Computed values

SrPtZn (space group P4/nmm)
functional: PET-MAD-S 1.6 (machine-learned potential)
lowest optical phonon at the zone centre (negative if imaginary): 70.20 cm⁻¹

ordered Ga₀.₇₅Al₀.₂₅P₀.₂₅As₀.₇₅ (space group Pmm2), biaxially strained by +3% in the (001) plane
functional: DFT-HSE06
calculated band gap: 1.5 eV

TaVW2 (space group P2/m), on the lattice of TaNbW2
functional: r²SCAN+SOC
density of states within about 0.2 eV of the Fermi level: 1.002 states/eV per atom
mean Fermi velocity: 3.896 10⁵ m/s

HfTaMn2 (space group P4/mmm)
functional: DFT-r2SCAN
density of states within about 0.4 eV of the Fermi level: 0.734 states/eV per atom
spin polarisation near the Fermi level: -51.94 %
largest spin moment on one atom: 0.545 μB

LuAlTa₂O₈ (space group P2/m)
functional: DFT-r2SCAN
lowest optical phonon at the zone centre (negative if imaginary): 32.45 cm⁻¹

CsKTe (space group P4/nmm)
functional: DFT-PBEsol
remark: without LO-TO splitting
highest zone-center phonon: 134 cm⁻¹

Nb₂VMo (space group Fm-3m)
functional: MS0
density of states within about 0.2 eV of the Fermi level: 1.232 states/eV per atom
mean Fermi velocity: 4.893 10⁵ m/s

Cs₃At₂IBr₃Cl₃ (space group Cm)
functional: AM05
remark: doubtful: it includes the strain energy of another functional's geometry
formation energy: -1.1 eV per atom

Sr₂CuZnO₄ (space group P4/mmm), biaxially strained by -1% in the (001) plane
functional: r²SCAN+D4
calculated band gap: 0.0 eV

Zn6Ta3VO16 (space group Cm)
functional: DFT-r2SCAN
calculated band gap: 3.5 eV

K3Na6AsP2 (space group Immm)
functional: HSEsol
remark: doubtful: it includes the strain energy of another functional's geometry
energy of mixing from KNa2P and KNa2As in the Fm-3m structure: 1.175 meV/atom

Ca₃CoC₄ (space group C2/m), biaxially strained by +0.5% in the (100) plane
functional: PET-OMat-S (machine-learned potential)
remark: doubtful: it relaxed to a cell whose proportions differ from the given one's by over 8%
lowest optical phonon at the zone centre (negative if imaginary): 101.8 cm⁻¹

Pb4SnS3Se2 (space group Imm2), -3% biaxial strain in the (100) plane, other dimensions held
functional: DFT-HSE06
energy relative to the unstrained cell: 21.45 meV/atom
mean in-plane stress, positive in tension: -4.655 GPa

γ-TiCu (space group P4/nmm), biaxially strained by -2.4% in the (100) plane
functional: EAM (force field)
lowest optical phonon at the zone centre (negative if imaginary): 159.0 cm⁻¹

Ca₂BiInS₅ (space group Cmc2₁)
functional: CAM-B3LYP
calculated band gap: 5.4 eV

Cd₂HgS₂Te (space group Imm2), biaxially strained by -1.5% in the (010) plane
functional: Stillinger-Weber (force field)
volume: 27 Å³ per atom

La2Ir2Ni (space group Immm)
functional: DFT-PBEsol
remark: without LO-TO splitting
highest zone-center phonon: 240 cm⁻¹

CsAg2I3 (space group Immm)
functional: DFT-r2SCAN
formation energy: -0.9 eV per atom

Au7Rh (space group Fm-3m)
functional: OFR2
volume: 17 Å³ per atom

RbKSe (space group P4₂/mmc)
functional: DFT-r2SCAN
remark: without LO-TO splitting
highest zone-center phonon: 131 cm⁻¹

silver plumbite (Ag₂PbO₂) (space group C2/c)
functional: DD-PBE0
calculated band gap: 2.2 eV

Mg₂AgGaTe₄ (space group I-42m), +1.5% strain applied along the [001] axis
functional: DFT (LDA)
calculated smallest direct gap: 1.219 eV

Sr2LaNbO6 (space group Fm-3m)
functional: DFT-HSE06
calculated smallest direct gap: 4.591 eV
energy relative to the R-3 structure: 115.9 meV/atom

LaTiSiGe₂ (space group I-4m2), same cell size and shape as LaTiAlGe₂
functional: DFT-r2SCAN
calculated band gap: 0.0 eV

CdZn4S5 (space group R3m), +1.8% shear strain between [0001] and [11-20]
functional: DFT-HSE06
mean distance to the nearest neighbour: 2.363 Å
shortest distance from Zn to its first shell of neighbours: 2.343 Å
longest distance from Zn to its first shell of neighbours: 2.379 Å

SnTaNbS5O (space group Cm)
functional: DFT-PBEsol
formation energy: -1.0 eV per atom

Al₃N₂Sb (space group P3m1)
functional: DFT-PBEsol
lowest optical phonon at the zone centre (negative if imaginary): 35.68 cm⁻¹

MnPbAl2 (space group I4/mmm), on the lattice of MnGaAl2
functional: DFT-HSE06
density of states within about 0.2 eV of the Fermi level: 0.280 states/eV per atom
spin polarisation near the Fermi level: 8.35 %
largest spin moment on one atom: 3.896 μB

HgAl₄As₄S (space group R3m)
functional: DFT-PBEsol
remark: without LO-TO splitting
highest zone-center phonon: 451 cm⁻¹

Al₆P₃As₂Sb (space group P3m1)
functional: GFN1-xTB (tight binding)
remark: without LO-TO splitting
highest zone-center phonon: 462 cm⁻¹

sodium hydrosulfide (NaHS) (space group P2₁/m)
functional: PET-MAD-S 1.6+D3(BJ) (machine-learned potential)
volume: 16 Å³ per atom

tellurium (Te) (space group P3₁21), under uniaxial strain of +1% in the [0001] direction, other dimensions fixed
functional: DFT-r2SCAN
energy relative to the unstrained cell: 0.677 meV/atom
uniaxial stress, positive in tension: 0.597 GPa